Calculated properties

Task: estimate the PBE0-1/3 result for GaAl2In3Sb6 (P31m) (biaxial ε∥ = +0.75%, (0001) plane).
Answer: volume per atom 32.0 Å^3/atom

Task: estimate the WC result for SnAl2In (Fm-3m).
Answer: volume per atom 21.8 Å^3/atom

Q: What does WC give for Ti4CuZn (P4/mmm)?
A: The N(E) within ~0.4 eV of EF is 0.917 states/eV per atom.

Q: What does SevenNet-0 (machine-learned potential) give for BaAu2Ga2 (I4/mmm) (remark: without LO-TO splitting)?
A: The maximum zone-center phonon frequency (no LO-TO splitting) is 125 cm⁻¹.

Task: estimate the vdW-DF-cx result for Au8NbTa (Cmmm) (remark: doubtful: it includes the strain energy of another functional's geometry).
Answer: ΔHf -0.09 eV/atom

Task: estimate the DFT-PBEsol result for CuIn5 (P4/mmm) (on the lattice of AuIn5).
Answer: calculated energy band gap 0.00 eV

Q: What does DFT-PBEsol give for V2CuO6 (P-1) (uniaxial strain ε = -0.5% along [001])?
A: The softest optical mode frequency at q = 0 (negative if unstable) is 100.5 cm⁻¹.

Task: estimate the DFT-PBEsol result for PbGaFe (F-43m) (remark: not the ground state).
Answer: Debye temperature derived from elastic moduli 210.3 K

Q: What does PET-OMAD-S (machine-learned potential) give for stannite CdAg2GeSe4 (remark: without LO-TO splitting)?
A: The maximum zone-center phonon frequency (no LO-TO splitting) is 259 cm⁻¹.

Task: estimate the hybrid DFT (HSE06) result for Ag2HfCl2Br4 (C2/m).
Answer: calculated energy band gap 3.14 eV

Q: What does vdW-DF give for SnAg2MgS4 (I-42m) (in the unit cell of MgAg2SnSe4)?
A: The calculated smallest valence-to-conduction band gap at the same k-point is 0.553 eV.

Q: What does DFT-PBEsol give for InNiRhHg (F-43m) (in the unit cell of MgRhNiIn)?
A: The N(E) within ~0.2 eV of EF is 0.596 states/eV per atom, the average band velocity magnitude at EF is 4.804 10⁵ m/s and the maximum site-projected spin moment is 0.000 Bohr magnetons.

Task: estimate the evGW0@r2SCAN result for ZnAgRbO2 (I4mm) (in the unit cell of RbKZnO2).
Answer: calculated energy band gap 1.49 eV

Task: estimate the hybrid DFT (HSE06) result for Sn2InFe3 (P6/mmm) (remark: not the ground state; doubtful).
Answer: volume per atom 19.3 Å^3/atom

Q: What does DFT (LDA) give for GeSi2C2Sn (P3m1)?
A: The bulk modulus K is 130 GPa.

Q: What does mBEEF give for Sn3GeS6Se2 (P3m1)?
A: The direction-averaged hole mass mh (harmonic mean) is 0.555 mₑ.

Task: estimate the DFT-PBEsol result for PdPtZr2 (Cmmm) (remark: without LO-TO splitting).
Answer: maximum zone-center phonon frequency (no LO-TO splitting) 215 cm⁻¹

Q: What does mTASK give for AlInHgTe4 (I-4)?
A: The direction-averaged hole mass mh (harmonic mean) is 0.295 mₑ.

Task: estimate the DFT (r2SCAN) result for VNbHf4C6 (C2/m).
Answer: N(E) within ~0.4 eV of EF 0.285 states/eV per atom

Task: estimate the DFT (r2SCAN) result for CsScCdBr6 (P312) (on the lattice of CsScCdCl6).
Answer: softest optical mode frequency at q = 0 (negative if unstable) 28.19 cm⁻¹, direction-averaged optical dielectric constant 3.289, long-wavelength index of refraction (isotropic average) 1.813 and optical anisotropy Δn (ne − no) -0.120

Task: estimate the DD-PBE0 result for Al2RbKS4 (Pm).
Answer: calculated energy band gap 5.55 eV

Task: estimate the SCAN0 result for Ag2RbCl3 (Immm).
Answer: calculated smallest valence-to-conduction band gap at the same k-point 4.638 eV

Q: What does hybrid DFT (HSE06) give for BiSc2Se (R-3m)?
A: The bulk modulus K is 75 GPa.

Task: estimate the r2SCAN+D3(BJ) result for TeS2 (C2) ([001]–[010] shear strain: +4.5%) (remark: doubtful: it relaxed to a cell whose proportions differ from the given one's by over 8%; without LO-TO splitting).
Answer: maximum zone-center phonon frequency (no LO-TO splitting) 417 cm⁻¹